{"compound": "gas-phase reaction SbH3 → SbH2 + H", "method": "CCSD(T)//PBE0-D3(BJ)", "DH_298 (bond dissociation enthalpy) [kJ/mol]": 277.3}